Relaxed structures from a DFT study of the reaction I* + H* → HI(g) (recombinative desorption) at the two atoms of one dimer (Ge-I and Ge-H) on otherwise H-covered Ge(001)-2×1

They can include metastable forms and reference structures, such as a clean host or a free molecule. Learned potentials proposed many of the starting structures, and made any amorphous part.

A slab (Ge112H47I), relaxed in r2SCAN+rVV10 with the first 64 atoms held:
160
Lattice="16.001 0 0 0 16.001 0 0 0 25" pbc="T T F"
H 2 0.829 6
H 6 0.829 6
H 10.001 0.829 6
H 14.001 0.829 6
H 2 3.171 6
H 6 3.171 6
H 10.001 3.171 6
H 14.001 3.171 6
H 2 4.829 6
H 6 4.829 6
H 10.001 4.829 6
H 14.001 4.829 6
H 2 7.171 6
H 6 7.171 6
H 10.001 7.171 6
H 14.001 7.171 6
H 2 8.83 6
H 6 8.83 6
H 10.001 8.83 6
H 14.001 8.83 6
H 2 11.172 6
H 6 11.172 6
H 10.001 11.172 6
H 14.001 11.172 6
H 2 12.83 6
H 6 12.83 6
H 10.001 12.83 6
H 14.001 12.83 6
H 2 15.172 6
H 6 15.172 6
H 10.001 15.172 6
H 14.001 15.172 6
Ge 2 2 7
Ge 6 2 7
Ge 10.001 2 7
Ge 14.001 2 7
Ge 2 6 7
Ge 6 6 7
Ge 10.001 6 7
Ge 14.001 6 7
Ge 2 10.001 7
Ge 6 10.001 7
Ge 10.001 10.001 7
Ge 14.001 10.001 7
Ge 2 14.001 7
Ge 6 14.001 7
Ge 10.001 14.001 7
Ge 14.001 14.001 7
Ge 0 2 8.414
Ge 4 2 8.414
Ge 8.001 2 8.414
Ge 12.001 2 8.414
Ge 0 6 8.414
Ge 4 6 8.414
Ge 8.001 6 8.414
Ge 12.001 6 8.414
Ge 0 10.001 8.414
Ge 4 10.001 8.414
Ge 8.001 10.001 8.414
Ge 12.001 10.001 8.414
Ge 0 14.001 8.414
Ge 4 14.001 8.414
Ge 8.001 14.001 8.414
Ge 12.001 14.001 8.414
Ge 4.032 0 9.823
Ge 7.969 0 9.823
Ge 12.032 0 9.823
Ge 15.969 0 9.823
Ge 4.029 3.999 9.821
Ge 7.969 4.001 9.823
Ge 12.034 4 9.822
Ge 15.97 4 9.822
Ge 4.03 8 9.822
Ge 7.969 8.001 9.822
Ge 12.034 8 9.822
Ge 15.97 8.001 9.823
Ge 4.029 12.001 9.821
Ge 7.969 12.001 9.823
Ge 12.034 12.001 9.822
Ge 15.97 12.001 9.822
Ge 2 0 11.15
Ge 10.002 3.998 11.147
Ge 10.002 8.001 11.147
Ge 10.002 12.003 11.147
Ge 10 0 11.15
Ge 2 4.001 11.15
Ge 2 8 11.151
Ge 2 12 11.15
Ge 6 0 11.321
Ge 14 0 11.322
Ge 5.997 3.997 11.317
Ge 14.002 4 11.321
Ge 5.999 8 11.318
Ge 14.002 8.001 11.323
Ge 5.997 12.004 11.317
Ge 14.002 12.001 11.32
Ge 2 2 12.513
Ge 10 2.001 12.514
Ge 2.001 6 12.514
Ge 10.006 6.001 12.51
Ge 2.002 10 12.514
Ge 10.007 10 12.51
Ge 2 14.001 12.513
Ge 10 14.001 12.514
Ge 5.999 2 12.784
Ge 14.001 2 12.784
Ge 5.988 5.997 12.776
Ge 14.004 5.999 12.784
Ge 5.988 10.004 12.776
Ge 14.005 10.002 12.784
Ge 5.999 14.001 12.784
Ge 14.001 14.001 12.784
Ge 0.119 2.001 14.073
Ge 3.881 2 14.073
Ge 8.118 2.001 14.073
Ge 11.882 2.001 14.074
Ge 0.12 6.001 14.074
Ge 3.88 6.001 14.077
Ge 8.108 5.974 14.054
Ge 11.887 5.996 14.076
Ge 0.12 10 14.074
Ge 3.88 9.999 14.078
Ge 8.108 10.028 14.054
Ge 11.888 10.006 14.076
Ge 0.119 14.001 14.073
Ge 3.881 14 14.073
Ge 8.118 14.001 14.073
Ge 11.882 14 14.074
Ge 0.753 0 15.333
Ge 3.248 0 15.334
Ge 8.752 0 15.334
Ge 11.247 0 15.335
Ge 0.753 4 15.334
Ge 3.249 3.999 15.336
Ge 8.752 3.997 15.342
Ge 11.246 3.999 15.339
Ge 0.757 8 15.335
Ge 3.253 8 15.342
Ge 8.759 8.001 15.268
Ge 11.265 8.001 15.335
Ge 0.754 12.001 15.334
Ge 3.249 12.001 15.337
Ge 8.751 12.005 15.342
Ge 11.246 12.002 15.339
H 0.216 -0.001 16.775
H 3.784 0.001 16.775
H 8.215 0 16.775
H 11.783 0 16.776
H 0.216 3.999 16.776
H 3.785 3.999 16.777
H 8.206 4.008 16.778
H 11.783 4.001 16.78
H 0.215 8 16.774
H 3.788 8.001 16.782
H 11.744 8.001 16.794
H 0.216 12 16.776
H 3.786 12.002 16.777
H 8.205 11.993 16.777
H 11.783 12.001 16.78
I 7.802 8.003 17.644
